Computed values

## ScHf₃ (Pm3̄m, no. 221)
G0W0@r2SCAN results
lifetime of electrons at 2 eV by G0W0: 3.4 fs
inelastic mean free path of electrons at 2 eV by G0W0: 1.2 nm
inelastic mean free path of electrons at 5 eV by G0W0: 0.4 nm
lifetime of holes at 2 eV by G0W0: 2.1 fs
inelastic mean free path of holes at 2 eV by G0W0: 1.0 nm

## ZrIr (Cmcm, no. 63)
G0W0@r2SCAN results
lifetime of electrons at 2 eV by G0W0: 9.8 fs
inelastic mean free path of electrons at 2 eV by G0W0: 2.9 nm
inelastic mean free path of electrons at 5 eV by G0W0: 0.7 nm
lifetime of holes at 2 eV by G0W0: 10.1 fs
inelastic mean free path of holes at 2 eV by G0W0: 3.1 nm

## SrCuSn2 (Cmcm)
G0W0@r2SCAN results
lifetime of electrons at 2 eV by G0W0: 10.6 fs
inelastic mean free path of electrons at 2 eV by G0W0: 6.8 nm
inelastic mean free path of electrons at 5 eV by G0W0: 1.5 nm
lifetime of holes at 2 eV by G0W0: 6.0 fs
inelastic mean free path of holes at 2 eV by G0W0: 2.8 nm

## InTa2Se4 (Imm2)
G0W0@r2SCAN results
lifetime of electrons at 2 eV by G0W0: 9.2 fs
inelastic mean free path of electrons at 2 eV by G0W0: 3.1 nm
inelastic mean free path of electrons at 5 eV by G0W0: 0.8 nm
lifetime of holes at 2 eV by G0W0: 6.8 fs
inelastic mean free path of holes at 2 eV by G0W0: 2.01 nm

## antiperovskite Sc3InN (Pm-3m)
G0W0@r2SCAN results
lifetime of electrons at 2 eV by G0W0: 2.97 fs
inelastic mean free path of electrons at 2 eV by G0W0: 0.8 nm
inelastic mean free path of electrons at 5 eV by G0W0: 0.3 nm
lifetime of holes at 2 eV by G0W0: 6.1 fs
inelastic mean free path of holes at 2 eV by G0W0: 2.2 nm

## L12 Mg₃In
G0W0@r2SCAN results
lifetime of electrons at 2 eV by G0W0: 8.9 fs
inelastic mean free path of electrons at 2 eV by G0W0: 11.7 nm
inelastic mean free path of electrons at 5 eV by G0W0: 2.6 nm
lifetime of holes at 2 eV by G0W0: 6.6 fs
inelastic mean free path of holes at 2 eV by G0W0: 7.6 nm

## yttrium hexaboride (Pm3̄m, no. 221)
G0W0@r2SCAN results
lifetime of electrons at 2 eV by G0W0: 8.7 fs
inelastic mean free path of electrons at 2 eV by G0W0: 3.9 nm
inelastic mean free path of electrons at 5 eV by G0W0: 0.9 nm
lifetime of holes at 2 eV by G0W0: 16.9 fs
inelastic mean free path of holes at 2 eV by G0W0: 10.0 nm

## Pt₂In₃ (P3̄m1, no. 164)
G0W0@r2SCAN results
lifetime of electrons at 2 eV by G0W0: 16.5 fs
inelastic mean free path of electrons at 2 eV by G0W0: 13.5 nm
inelastic mean free path of electrons at 5 eV by G0W0: 3.39 nm
lifetime of holes at 2 eV by G0W0: 15.7 fs
inelastic mean free path of holes at 2 eV by G0W0: 8.4 nm

## Li2CuSn (F-43m)
G0W0@r2SCAN results
lifetime of electrons at 2 eV by G0W0: 9.3 fs
inelastic mean free path of electrons at 2 eV by G0W0: 6.4 nm
inelastic mean free path of electrons at 5 eV by G0W0: 2.9 nm
lifetime of holes at 2 eV by G0W0: 6.1 fs
inelastic mean free path of holes at 2 eV by G0W0: 2.8 nm

## Al3Si (Pm-3m)
G0W0@r2SCAN results
lifetime of electrons at 2 eV by G0W0: 12.7 fs
inelastic mean free path of electrons at 2 eV by G0W0: 19.4 nm
inelastic mean free path of electrons at 5 eV by G0W0: 4.3 nm
lifetime of holes at 2 eV by G0W0: 11.7 fs
inelastic mean free path of holes at 2 eV by G0W0: 15.4 nm

## Sc5MgAl4 (P4/mmm)
G0W0@r2SCAN results
lifetime of electrons at 2 eV by G0W0: 3.4 fs
inelastic mean free path of electrons at 2 eV by G0W0: 0.9 nm
inelastic mean free path of electrons at 5 eV by G0W0: 0.3 nm
lifetime of holes at 2 eV by G0W0: 4.9 fs
inelastic mean free path of holes at 2 eV by G0W0: 2.68 nm

## Lu₂AsTe (R3̄m, no. 166)
G0W0@r2SCAN results
lifetime of electrons at 2 eV by G0W0: 6.5 fs
inelastic mean free path of electrons at 2 eV by G0W0: 2.8 nm
inelastic mean free path of electrons at 5 eV by G0W0: 0.8 nm
lifetime of holes at 2 eV by G0W0: 21.9 fs
inelastic mean free path of holes at 2 eV by G0W0: 12.3 nm

## dipalladium silicide (I4/mmm, no. 139)
G0W0@r2SCAN results
lifetime of electrons at 2 eV by G0W0: 7.7 fs
inelastic mean free path of electrons at 2 eV by G0W0: 9.0 nm
inelastic mean free path of electrons at 5 eV by G0W0: 1.8 nm
lifetime of holes at 2 eV by G0W0: 14.1 fs
inelastic mean free path of holes at 2 eV by G0W0: 7.8 nm

## Ca₂GaGe (Amm2, no. 38)
G0W0@r2SCAN results
lifetime of electrons at 2 eV by G0W0: 5.4 fs
inelastic mean free path of electrons at 2 eV by G0W0: 2.7 nm
inelastic mean free path of electrons at 5 eV by G0W0: 0.5 nm
lifetime of holes at 2 eV by G0W0: 2.8 fs
inelastic mean free path of holes at 2 eV by G0W0: 1.4 nm

## CaCuSn (P6₃/mmc, no. 194)
G0W0@r2SCAN results
lifetime of electrons at 2 eV by G0W0: 7.2 fs
inelastic mean free path of electrons at 2 eV by G0W0: 4.2 nm
inelastic mean free path of electrons at 5 eV by G0W0: 0.9 nm
lifetime of holes at 2 eV by G0W0: 4.5 fs
inelastic mean free path of holes at 2 eV by G0W0: 2.1 nm

## Hf8C3N4 (C2/m)
G0W0@r2SCAN results
lifetime of electrons at 2 eV by G0W0: 8.5 fs
inelastic mean free path of electrons at 2 eV by G0W0: 4.9 nm
inelastic mean free path of electrons at 5 eV by G0W0: 0.9 nm
lifetime of holes at 2 eV by G0W0: 11.3 fs
inelastic mean free path of holes at 2 eV by G0W0: 2.8 nm